DFT results

MS-PBEl predicts that In6NSbP2As2 in Cm (remark: doubtful: it includes the strain energy of another functional's geometry) has an energy of mixing from In6NP3As2 and In6NSb3As2 in the Cm structure of 16.01 meV/atom.